At the r2SCAN+rVV10 level, a surface O atom (bonded to Ga, and to Mo of the adsorbate; 0.3 Å above the adsorbate-free surface's top heavy atom) beside the adsorbed product of the step O-MoO2Cl* + H2O → O-MoO2(OH)* + HCl (earlier: MoO2Cl2 binds at O-H and loses Cl as HCl) on amorphous InGaZnO₄ surface at a coverage of 6.9 OH per nm² (at a coverage of 0.86/nm²) (remark: one small patch, and a learned potential made the glass; the surface is metastable, as it has a lower form; the product may have lower forms) shows a r(O-Ga) of 1.84 angstrom and an O–Mo bond length to the adsorbate of 1.83 angstrom.